Calculated properties

- monoclinic hafnium oxide, tungsten interstitial defect (Wᵢ), charge -1, spin 1/2, about C1 symmetry, nucleus: Hf with 7 O at 2.04 to 2.23 Å, 5.24 Å from the atom with the most spin: DD-PBE0 on HSE06 geometries Voronoi spin population of the atom 0.010 electrons
- 3C-silicon carbide, silicon–carbon divacancy (Vac_Si–Vac_C), 3C polytype, charge 0, spin 1, about C3v symmetry, nucleus: C with 4 Si at 1.88 to 1.91 Å, 2.98 Å from the atom with the most spin, mean of 3 alike: r2SCAN on HSE06 geometries Voronoi spin population of the atom 0.025 electrons
- beta-silicon nitride, gold substitutional on silicon (Au_Si), charge 0, spin 1/2, about C1 symmetry, nucleus: Si with 4 N at 1.69 to 1.74 Å, 1.69 Å from the atom with the most spin, the lower in isotropic coupling's size of 2 such: PBEsol on HSE06 geometries (remark: the ground state is unsure) Voronoi spin population of the atom 0.012 electrons
- diamond cubic Si in Fd-3m, Al on Si's site next to Au on Si's site, charge +1, spin 1/2, about Cs symmetry, nucleus: Au with 3 Si at 2.42 to 2.45 Å and 1 Al at 2.56 Å, part of the defect, 2.42 Å from the atom with the most spin: r2SCAN on HSE06 geometries Voronoi spin population of the atom 0.136 electrons
- zinc-blende InP in F-43m, vacancy of P, charge +2, spin 1/2, about C3v symmetry, nucleus: In with 3 P at 2.51 Å, 4.64 Å from the atom with the most spin: PBEsol on HSE06 geometries (remark: this charge is never the stable one) Voronoi spin population of the atom 0.132 electrons
- alpha-quartz silica in P3₂21, copper–carbon complex (Cuᵢ–C_Si), charge 0, spin 1/2, about C2 symmetry, nucleus: Cu with 2 O at 1.78 Å and 1 C at 1.91 Å, part of the defect and with the most spin: DD-PBE0 on HSE06 geometries Voronoi spin population of the atom 0.729 electrons
- cubic yttrium oxide in Ia3̄, yttrium vacancy defect (Vac_Y), charge +1, spin 1, on the Y site with 6 O at a mean 2.28 Å, about C1 symmetry, nucleus: O with 1 O at 1.32 Å and 2 Y at 2.58 to 2.62 Å, 3.84 Å from the atom with the most spin, mean of 2 alike: r2SCAN on HSE06 geometries (remark: the state is in doubt) Voronoi spin population of the atom 0.468 electrons
- diamond-cubic germanium in Fd3̄m, divacancy (V2) (Vac_Ge–Vac_Ge), at the measured lattice, charge -3, spin 1/2, about C1 symmetry, nucleus: Ge with 3 Ge at 2.49 to 2.53 Å, 4.29 Å from the atom with the most spin: DD-PBE0 on HSE06 geometries (remark: probably depends on the cell's size; sensitive to the k-mesh) Voronoi spin population of the atom 0.002 electrons
- zinc-blende SiGe in F-43m, P on Si's site next to interstitial H, an ordered alloy, charge +1, spin 1/2, about C3v symmetry, nucleus: P with 1 H at 1.50 Å and 3 Ge at 2.37 to 2.38 Å, part of the defect, 3.35 Å from the atom with the most spin: PBEsol on HSE06 geometries (remark: this charge is never the stable one) Voronoi spin population of the atom 0.148 electrons
- wurtzite gallium nitride, nickel substitutional on gallium (Ni_Ga), charge -1, spin 1, about C1 symmetry, nucleus: Ni with 4 N at 2.01 to 2.03 Å, part of the defect and with the most spin: r2SCAN on HSE06 geometries Voronoi spin population of the atom 1.631 electrons
- Si2N2O in Cmc21, F on O's site next to a vacancy of N, charge -1, spin 1/2, about C1 symmetry, nucleus: Si with 1 O at 1.64 Å, 2 N at 1.74 to 1.76 Å and 1 Si at 2.52 Å, 3.6 Å from the atom with the most spin: r2SCAN on HSE06 geometries Voronoi spin population of the atom 0.093 electrons
- A-type lanthanum oxide, oxygen vacancy defect (Vac_O), charge -1, spin 1/2, on the O site with 6 La at a mean 2.73 Å, about C3v symmetry, nucleus: La with 6 O at 2.37 to 2.85 Å, 3.72 Å from the atom with the most spin, mean of 3 alike: PBEsol on HSE06 geometries (remark: this charge is never the stable one; the defect's images may have set the spin's place) Voronoi spin population of the atom 0.076 electrons
- HfZrO4 in Pc, interstitial N, polar orthorhombic phase, Hf and Zr in alternate (001) planes, charge -2, spin 1/2, about C1 symmetry, nucleus: Hf with 7 O at 2.06 to 2.35 Å and 1 N at 2.46 Å, 2.46 Å from the atom with the most spin: DD-PBE0 on HSE06 geometries (remark: this charge is never the stable one) Voronoi spin population of the atom 0.034 electrons
- IGZO (InGaZnO₄) in P2/m, tin–nitrogen complex (Sn_Ga–N_O), Ga and Zn ordered in rows, charge +1, spin 1/2, on the O site with 2 Ga and 2 Zn at a mean 2.03 Å, about C1 symmetry, nucleus: Sn with 4 O at 1.96 to 2.14 Å and 1 N at 2.03 Å, part of the defect, 2.03 Å from the atom with the most spin: DD-PBE0 on HSE06 geometries Voronoi spin population of the atom -0.007 electrons